Simulation summary

| crystal | symmetry | system | theory | result |
|---|---|---|---|---|
| Al4Zn3Y | P4/mmm | - | GGA-PBEsol | lowest zone-centre optic mode frequency (negative when imaginary) 78.75 cm-1; phonon-limited in-plane resistivity ρab at 300 K 8.940 μΩ·cm; c-axis ρe-ph at 300 K 30.65 μΩ·cm; λ 0.239; 300 K electron mean free path 18.67 nm |
| ZrSi2C3 | Imm2 | - | HSE06 | lowest zone-centre optic mode frequency (negative when imaginary) 176.1 cm-1 |
| In3AlSbAs3 | R3m | - | GGA-PBEsol | lowest zone-centre optic mode frequency (negative when imaginary) 34.00 cm-1 |
| YLa2Mg | P4mm | +1.6% biaxial strain in the (001) plane, other dimensions held | HSE06 | lowest zone-centre optic mode frequency (negative when imaginary) 64.48 cm-1 |
| Ga3InAs4 | Pmm2 | +0.5% biaxial strain in the (010) plane | HISS | lowest zone-centre optic mode frequency (negative when imaginary) 66.06 cm-1 |
| Ni2CoCr | P4/mmm | on the lattice of CrCoPt2 | HSE06 | lowest zone-centre optic mode frequency (negative when imaginary) 117.7 cm-1 |
| TlCs4I4Cl | I4 | +0.8% uniaxial strain along [100] | GGA-PBEsol | lowest zone-centre optic mode frequency (negative when imaginary) 23.04 cm-1 |
| Al3Ni5 | Im-3m | - | r²SCAN | lowest zone-centre optic mode frequency (negative when imaginary) -39.14 cm-1 |
| VMo2TiSi4 | Pmm2 | - | GGA-PBEsol | lowest zone-centre optic mode frequency (negative when imaginary) 113.4 cm-1; λ 0.473; 300 K electron mean free path 4.811 nm |
| Al3Co4Fe | P4/mmm | on the lattice of FeCo4Ga3 | GGA-PBEsol | lowest zone-centre optic mode frequency (negative when imaginary) 123.5 cm-1 |
| titanium monofluoride | R-3m | - | HSE06+D3(BJ) | lowest zone-centre optic mode frequency (negative when imaginary) 172.8 cm-1 |
| Pb2ZnMgAs4 | I-4 | - | vdW-DF3-opt1 | lowest zone-centre optic mode frequency (negative when imaginary) 41.31 cm-1 |